r²SCAN+rVV10 run on Ta3Re4Si (space group Pmmm) (remark: doubtful: it includes the strain energy of another functional's geometry) finished: formation energy = -0.38 eV per atom
PET-OMAD-S (machine-learned potential) run on orthorhombic Zr3CP (space group Cmcm, #63) finished: bulk modulus = 153 GPa
PET-MAD-S 1.6 (machine-learned potential) run on tetragonal barium molybdenum sulfide BaMoS4 (space group I4_1/a, #88) finished: elastic constant C11 = 47.56 GPa, elastic constant C12 = 26.08 GPa, elastic constant C13 = 23.81 GPa, elastic constant C33 = 46.47 GPa, elastic constant C44 = 11.14 GPa
GFN1-xTB (tight binding) run on hexagonal tungsten niobium sulfide WNb2S6 (space group P-6m2, #187), at a pressure of 2 GPa (remark: doubtful: it relaxed to a cell whose proportions differ from the given one's by over 8%) finished: density of states within about 0.2 eV of the Fermi level = 0.508 states/eV per atom
GW (G₀W₀@r²SCAN) run on monoclinic Ge2H2Cl4 (space group P2_1/c, #14) finished: calculated smallest direct gap = 7.009 eV
SevenNet-0 (machine-learned potential) run on cubic niobium tungsten silicide Nb6WSi (space group Pm-3, #200) finished: lowest optical phonon at the zone centre (negative if imaginary) = 99.82 cm⁻¹
GGA-PBEsol run on orthorhombic Mn-Fe-Co-Ni compound MnFe3Co2Ni2 (space group Amm2, #38) (remark: doubtful) finished: magnetic moment = 1.07 μB per atom
HSEsol run on tetragonal Hf-Mn-Cu compound Hf5Mn4Cu (space group P4/mmm, #123), [110] axis strained uniaxially by -2.4% finished: density of states within about 0.2 eV of the Fermi level = 0.576 states/eV per atom, spin polarisation near the Fermi level = -38.76 %, largest spin moment on one atom = 3.267 μB
HSE06+BSE run on Kr (space group Fm-3m), at 4.5 GPa finished: binding energy of the lowest direct exciton = 0.933 eV, energy of the lowest bright exciton = 8.129 eV, refractive index at 589 nm with excitons = 1.699; vs experiment: Kr (solid, Fm-3m) at ambient pressure: exciton binding energy 1.5 eV (Frenkel exciton, gap minus lowest exciton energy), refractive index 1.367 (at 589 nm, 67 K)
HSE run on orthorhombic sodium manganese sulfide Na2MnS2 (space group Ibam, #72), lattice fixed to that of Na2CoS2 (remark: doubtful: it relaxed to a cell whose proportions differ from the given one's by over 8%) finished: largest spin moment on one atom = 4.393 μB
MS-PBEl run on Mn2CuIn (space group F-43m) (remark: doubtful: it includes the strain energy of another functional's geometry) finished: formation energy = 0.00 eV per atom
LAK run on rhombohedral gallium scandium oxide GaScO3 (space group R3m, #160) finished: calculated band gap = 2.68 eV